Computed values

When CuInZrSeS2 (Cmcm, #63) is calculated with r2SCAN + SOC, the VB spin splitting is 0.00 meV, the valence-band linear Rashba/Dresselhaus spin-splitting coefficient is 0.00 eV Å, the spin splitting Δ_CB is 0.00 meV and the coefficient α of the linear-in-k spin splitting in the conduction band is 0.00 eV Å. When ZrAu3Al2 (P63/mmc) is calculated with r²SCAN, the d_NN(Au–Al) is 2.61 angstrom and the d_NN(Zr–Au) is 2.93 angstrom.